Calculated properties

Within PBEsol+SOC, RaB2H6 in No. 160 (remark: doubtful: it includes the strain energy of another functional's geometry) is found to have a ΔEf of -0.4 eV atom⁻¹.